With LAK on r²SCAN geometries, we obtain for a Ga atom (bonded to 4 O; 3.52 Å from the defect) at an O vacancy (charge 0; the missing O was bonded to 1 In and 2 Ga; nearest metals Ga at 1.6 Å, In at 1.7 Å, Ga at 2.5 Å, Zn at 3.0 Å and Ga at 3.5 Å) in a-InGaZnO4 at a low density of 5.53 g/cm³ (remark: such values missed their lab check; a learned potential made the glass) a ⁷¹Ga quadrupole coupling C_Q (eQV_zz/h) of 11.7 MHz.